DFT results

Crystal; Space group; System; Functional; Remark; Result
4H-SiC; #186; As replacing Si (As_Si), most stable configuration of each charge state; HSE06 hybrid DFT; not checked against measurements; "E_f(strained) − E_f(unstrained) for q = +1 at E_F = E_VBM, hydrostatic ΔV/V_0 = -1.5% 41 meV; E_f(strained) − E_f(unstrained) for q = +1 at E_F = E_VBM, hydrostatic ΔV/V_0 = +1.5% -40 meV; ΔE_form (-2% biaxial strain, (001) plane, q = +1, E_F at VBM) 181 meV; ΔE_form (+2% biaxial strain, (001) plane, q = +1, E_F at VBM) 2 meV; formation energy change ΔE_form at the VBM for defect charge +1 (uniaxial stress ∥ [100], -1% strain) 87 meV; formation energy change ΔE_form at the VBM for defect charge +1 (uniaxial stress ∥ [100], +1% strain) 18 meV"
HfZrO4; Pc; interstitial H next to interstitial O, an ordered alloy, in its lowest form at each charge; HSE06 hybrid DFT; not checked against measurements; "E_f(strained) − E_f(unstrained) for q = -1 at E_F = E_VBM, hydrostatic ΔV/V_0 = -1.5% 190 meV; E_f(strained) − E_f(unstrained) for q = -1 at E_F = E_VBM, hydrostatic ΔV/V_0 = +1.5% -188 meV; ΔE_form (-2% biaxial strain, (001) plane, q = -1, E_F at VBM) 146 meV; ΔE_form (+2% biaxial strain, (001) plane, q = -1, E_F at VBM) -228 meV; formation energy change ΔE_form at the VBM for defect charge -1 (uniaxial stress ∥ [100], -1% strain) 23 meV; formation energy change ΔE_form at the VBM for defect charge -1 (uniaxial stress ∥ [100], +1% strain) -36 meV"
CuAu-I ordered In0.5Ga0.5As; -; vacancy-vacancy pair (V_As–V_In), alloy with ordered site occupancies, energetically preferred defect structure taken separately for each charge; HSE06 hybrid DFT; not checked against measurements; "formation energy change ΔE_form of the defect in charge state 0 for a -1.5% hydrostatic change in cell volume -46 meV; formation energy change ΔE_form of the defect in charge state 0 for a +1.5% hydrostatic change in cell volume 24 meV; strain-induced shift in formation energy under -2% in-plane biaxial strain on (001), charge state q = 0 -145 meV; strain-induced shift in formation energy under +2% in-plane biaxial strain on (001), charge state q = 0 19 meV; change in defect formation energy at -1% strain under uniaxial stress along [100] of the tetragonal cell for charge state 0, most favorable orientation -65 meV; change in defect formation energy at +1% strain under uniaxial stress along [100] of the tetragonal cell for charge state 0, most favorable orientation -27 meV"
sinoite (Si2N2O); -; O-H pair (O_N–H_i), most stable configuration of each charge state; HSE06 hybrid DFT; not checked against measurements; "formation energy change ΔE_form of the defect in charge state 0 for a -1.5% hydrostatic change in cell volume 56 meV; formation energy change ΔE_form of the defect in charge state 0 for a +1.5% hydrostatic change in cell volume -53 meV; strain-induced shift in formation energy under -2% in-plane biaxial strain on (001), charge state q = 0 209 meV; strain-induced shift in formation energy under +2% in-plane biaxial strain on (001), charge state q = 0 -213 meV; strain-induced shift in formation energy for charge state q = 0, uniaxial stress along [100], ε = -1% 1 meV; strain-induced shift in formation energy for charge state q = 0, uniaxial stress along [100], ε = +1% -4 meV"
diamond cubic Si; Fd-3m; interstitial Ca, in its lowest form at each charge; HSE06 hybrid DFT; -; "E_f(strained) − E_f(unstrained) for q = +2 at E_F = E_VBM, hydrostatic ΔV/V_0 = -1.5% 224 meV; E_f(strained) − E_f(unstrained) for q = +2 at E_F = E_VBM, hydrostatic ΔV/V_0 = +1.5% -216 meV; ΔE_f at -2% biaxial strain in the (001) plane, lowest-energy defect orientation, q = +2, E_F = E_VBM 573 meV; ΔE_f at +2% biaxial strain in the (001) plane, lowest-energy defect orientation, q = +2, E_F = E_VBM -19 meV; E_form(ε = -1%) − E_form(ε = 0), uniaxial σ ∥ [110], q = +2, E_F = E_V, lowest-energy orientation 234 meV; E_form(ε = +1%) − E_form(ε = 0), uniaxial σ ∥ [110], q = +2, E_F = E_V, lowest-energy orientation -7 meV"
zinc-blende BN; -; Be replacing B (Be_B), most stable configuration of each charge state; HSE06 hybrid DFT; not checked against measurements; "E_f(strained) − E_f(unstrained) for q = -1 at E_F = E_VBM, hydrostatic ΔV/V_0 = -1.5% 102 meV; E_f(strained) − E_f(unstrained) for q = -1 at E_F = E_VBM, hydrostatic ΔV/V_0 = +1.5% -103 meV; ΔE_form (-2% biaxial strain, (001) plane, q = -1, E_F at VBM) 95 meV; ΔE_form (+2% biaxial strain, (001) plane, q = -1, E_F at VBM) -407 meV; formation energy change ΔE_form at the VBM for defect charge -1 (uniaxial stress ∥ [110], -1% strain) -1 meV; formation energy change ΔE_form at the VBM for defect charge -1 (uniaxial stress ∥ [110], +1% strain) -102 meV"
C; Fd-3m; Sc on C's site, in its lowest form at each charge; HSE06 hybrid DFT; -; "E_f(strained) − E_f(unstrained) for q = -1 at E_F = E_VBM, hydrostatic ΔV/V_0 = -1.5% 606 meV; E_f(strained) − E_f(unstrained) for q = -1 at E_F = E_VBM, hydrostatic ΔV/V_0 = +1.5% -596 meV; ΔE_f at -2% biaxial strain in the (001) plane, lowest-energy defect orientation, q = -1, E_F = E_VBM 1233 meV; ΔE_f at +2% biaxial strain in the (001) plane, lowest-energy defect orientation, q = -1, E_F = E_VBM -1686 meV; E_form(ε = -1%) − E_form(ε = 0), uniaxial σ ∥ [110], q = -1, E_F = E_V, lowest-energy orientation 268 meV; E_form(ε = +1%) − E_form(ε = 0), uniaxial σ ∥ [110], q = -1, E_F = E_V, lowest-energy orientation -434 meV"
alpha-Al2O3; R-3c; Cu on Al's site, in its lowest form at each charge; HSE06 hybrid DFT; not checked against measurements; "E_f(strained) − E_f(unstrained) for q = -2 at E_F = E_VBM, hydrostatic ΔV/V_0 = -1.5% 228 meV; E_f(strained) − E_f(unstrained) for q = -2 at E_F = E_VBM, hydrostatic ΔV/V_0 = +1.5% -229 meV; ΔE_form (-2% biaxial strain, (001) plane, q = -2, E_F at VBM) 409 meV; ΔE_form (+2% biaxial strain, (001) plane, q = -2, E_F at VBM) -854 meV; E_form(ε = -1%) − E_form(ε = 0), uniaxial σ ∥ [100], q = -2, E_F = E_V, lowest-energy orientation 68 meV; E_form(ε = +1%) − E_form(ε = 0), uniaxial σ ∥ [100], q = -2, E_F = E_V, lowest-energy orientation -154 meV"
B2 NiAl; Pm-3m; Cu on Ni's site; GGA-PBEsol; not checked against measurements; "change in defect formation energy at -1.5% volumetric strain under hydrostatic deformation 32 meV; change in defect formation energy at +1.5% volumetric strain under hydrostatic deformation -32 meV; change in defect formation energy at -2% biaxial strain in the (001) plane 31 meV; change in defect formation energy at +2% biaxial strain in the (001) plane -28 meV; ΔE_f at -1% strain under uniaxial stress along [100] 4 meV; ΔE_f at +1% strain under uniaxial stress along [100] -5 meV"
B2 RuAl; Pm-3m; Re on Al's site; GGA-PBEsol; not checked against measurements; "change in defect formation energy at -1.5% volumetric strain under hydrostatic deformation 48 meV; change in defect formation energy at +1.5% volumetric strain under hydrostatic deformation -41 meV; change in defect formation energy at -2% biaxial strain in the (001) plane 83 meV; change in defect formation energy at +2% biaxial strain in the (001) plane -35 meV; ΔE_f at -1% strain under uniaxial stress along [100] 12 meV; ΔE_f at +1% strain under uniaxial stress along [100] -9 meV"
W; -; substitutional Ta (Ta_W); GGA-PBEsol; this method missed its lab check; "change in defect formation energy at -1.5% volumetric strain under hydrostatic deformation 47 meV; change in defect formation energy at +1.5% volumetric strain under hydrostatic deformation -47 meV; change in defect formation energy at -2% biaxial strain in the (110) plane 72 meV; change in defect formation energy at +2% biaxial strain in the (110) plane -75 meV; ΔE_f at -1% strain under uniaxial stress along [100] 15 meV; ΔE_f at +1% strain under uniaxial stress along [100] -13 meV"
α-quartz SiO2; -; Se replacing O (Se_O), most stable configuration of each charge state; HSE06 hybrid DFT; "the supercell may bias an open shell's anisotropy; not checked against measurements"; "E_f(strained) − E_f(unstrained) for q = +1 at E_F = E_VBM, hydrostatic ΔV/V_0 = -1.5% 60 meV; E_f(strained) − E_f(unstrained) for q = +1 at E_F = E_VBM, hydrostatic ΔV/V_0 = +1.5% -52 meV; ΔE_form (-2% biaxial strain, (001) plane, q = +1, E_F at VBM) 154 meV; ΔE_form (+2% biaxial strain, (001) plane, q = +1, E_F at VBM) -105 meV; E_form(ε = -1%) − E_form(ε = 0), uniaxial σ ∥ [100], q = +1, E_F = E_V, lowest-energy orientation 18 meV; E_form(ε = +1%) − E_form(ε = 0), uniaxial σ ∥ [100], q = +1, E_F = E_V, lowest-energy orientation -54 meV"